{"formula": "beta-N4Si3", "case": "Ta in an interstitial position, minimum-energy configuration at every charge state", "xc": "DD-r2SCAN", "remark": "the supercell may bias an open shell's anisotropy; not checked against measurements", "lowest principal elastic dipole moment at charge +1 and EF = Ev (positive sign: defect expands the lattice) [eV]": 1.0, "intermediate principal double-force moment of the defect (elastic dipole, positive = expansive), charge +1, Fermi level at the top of the valence band [eV]": 8.1, "largest elastic dipole eigenvalue at charge +1, Fermi energy at the valence-band maximum (positive if the lattice expands) [eV]": 10.3}
{"formula": "4H-CSi", "case": "complex formed by B substituting for C and H in an interstitial position, minimum-energy configuration at every charge state", "xc": "DFT-HSE06", "remark": "the pair may not be bound; not checked against measurements", "lowest principal elastic dipole moment at charge -2 and EF = Ev (positive sign: defect expands the lattice) [eV]": 6.8, "intermediate principal double-force moment of the defect (elastic dipole, positive = expansive), charge -2, Fermi level at the top of the valence band [eV]": 9.2, "largest elastic dipole eigenvalue at charge -2, Fermi energy at the valence-band maximum (positive if the lattice expands) [eV]": 20.1}
{"formula": "corundum (Al2O3)", "case": "W in an interstitial position, minimum-energy configuration at every charge state", "xc": "DD-r2SCAN", "remark": "the supercell may bias an open shell's anisotropy; not checked against measurements", "lowest principal elastic dipole moment at charge +1 and EF = Ev (positive sign: defect expands the lattice) [eV]": 28.4, "intermediate principal double-force moment of the defect (elastic dipole, positive = expansive), charge +1, Fermi level at the top of the valence band [eV]": 31.3, "largest elastic dipole eigenvalue at charge +1, Fermi energy at the valence-band maximum (positive if the lattice expands) [eV]": 39.7}
{"formula": "monoclinic HfO2", "sg": "P2_1/c, monoclinic", "case": "Ag in an interstitial position, most stable configuration on the diffusion path", "xc": "DFT-r2SCAN", "remark": "a rival form or path lies close; not checked against measurements", "lowest principal elastic dipole moment at charge +1 and EF = Ev (positive sign: defect expands the lattice) [eV]": 8.3, "intermediate principal double-force moment of the defect (elastic dipole, positive = expansive), charge +1, Fermi level at the top of the valence band [eV]": 15.5, "largest elastic dipole eigenvalue at charge +1, Fermi energy at the valence-band maximum (positive if the lattice expands) [eV]": 19.0}
{"formula": "C", "sg": "Fd-3m, cubic", "case": "complex formed by N on a lattice site and O on a lattice site, minimum-energy configuration at every charge state", "xc": "DFT-HSE06", "lowest eigenvalue of the elastic dipole tensor in charge state 0 (positive for lattice expansion) [eV]": -7.8, "P2 (q = 0), elastic dipole tensor eigenvalue with P1 ≤ P2 ≤ P3 (positive for expansion) [eV]": 14.0, "largest eigenvalue of the defect force-dipole tensor at charge 0 (positive when the defect expands the lattice) [eV]": 26.1}
{"formula": "A-type La2O3", "case": "complex formed by Ga substituting for La and a missing La atom, most stable configuration on the diffusion path", "xc": "DFT-r2SCAN", "remark": "a rival form or path lies close; not checked against measurements", "lowest principal elastic dipole moment at charge -3 and EF = Ev (positive sign: defect expands the lattice) [eV]": -5.3, "intermediate principal double-force moment of the defect (elastic dipole, positive = expansive), charge -3, Fermi level at the top of the valence band [eV]": -0.4, "largest elastic dipole eigenvalue at charge -3, Fermi energy at the valence-band maximum (positive if the lattice expands) [eV]": 0.3}
{"formula": "β-Ga2O3", "sg": "C2/m", "case": "interstitial Ni, in the lowest form on its migration path", "xc": "DFT-PBEsol", "remark": "a rival form or path lies close; the supercell may bias an open shell's anisotropy; not checked against measurements", "lowest principal elastic dipole moment at charge +1 and EF = Ev (positive sign: defect expands the lattice) [eV]": 5.6, "intermediate principal double-force moment of the defect (elastic dipole, positive = expansive), charge +1, Fermi level at the top of the valence band [eV]": 12.6, "largest elastic dipole eigenvalue at charge +1, Fermi energy at the valence-band maximum (positive if the lattice expands) [eV]": 14.2}
{"formula": "wurtzite AlN", "sg": "P6_3mc, hexagonal", "case": "O in an interstitial position, most stable configuration on the diffusion path", "xc": "DFT-HSE06", "remark": "not checked against measurements", "lowest eigenvalue of the elastic dipole tensor in charge state 0 (positive for lattice expansion) [eV]": 7.2, "P2 (q = 0), elastic dipole tensor eigenvalue with P1 ≤ P2 ≤ P3 (positive for expansion) [eV]": 11.7, "largest eigenvalue of the defect force-dipole tensor at charge 0 (positive when the defect expands the lattice) [eV]": 17.1}
{"formula": "quartz (O2Si)", "sg": "P3_221, trigonal", "case": "Cu in an interstitial position, minimum-energy configuration at every charge state", "xc": "DFT-HSE06", "remark": "not checked against measurements", "lowest principal elastic dipole moment at charge +1 and EF = Ev (positive sign: defect expands the lattice) [eV]": 0.8, "intermediate principal double-force moment of the defect (elastic dipole, positive = expansive), charge +1, Fermi level at the top of the valence band [eV]": 1.1, "largest elastic dipole eigenvalue at charge +1, Fermi energy at the valence-band maximum (positive if the lattice expands) [eV]": 3.9}
{"formula": "c-Si", "case": "complex formed by B on a lattice site and Fe in an interstitial position, minimum-energy configuration at every charge state", "xc": "DFT-r2SCAN", "lowest principal elastic dipole moment at charge +1 and EF = Ev (positive sign: defect expands the lattice) [eV]": -9.4, "intermediate principal double-force moment of the defect (elastic dipole, positive = expansive), charge +1, Fermi level at the top of the valence band [eV]": -6.8, "largest elastic dipole eigenvalue at charge +1, Fermi energy at the valence-band maximum (positive if the lattice expands) [eV]": -5.2}
{"formula": "GaInO4Zn", "sg": "P2/m, monoclinic", "case": "Fe substituting for Ga, chemically ordered cations, lowest-energy relaxed structure in each charge state", "xc": "DD-r2SCAN", "remark": "the supercell may bias an open shell's anisotropy; not checked against measurements", "lowest eigenvalue of the elastic dipole tensor in charge state 0 (positive for lattice expansion) [eV]": 1.6, "P2 (q = 0), elastic dipole tensor eigenvalue with P1 ≤ P2 ≤ P3 (positive for expansion) [eV]": 1.9, "largest eigenvalue of the defect force-dipole tensor at charge 0 (positive when the defect expands the lattice) [eV]": 2.4}
{"formula": "zinc-blende GaAs", "sg": "F-43m", "case": "interstitial Ti, in its lowest form at each charge", "xc": "DD-r2SCAN", "lowest principal elastic dipole moment at charge +2 and EF = Ev (positive sign: defect expands the lattice) [eV]": 7.2, "intermediate principal double-force moment of the defect (elastic dipole, positive = expansive), charge +2, Fermi level at the top of the valence band [eV]": 7.2, "largest elastic dipole eigenvalue at charge +2, Fermi energy at the valence-band maximum (positive if the lattice expands) [eV]": 8.1}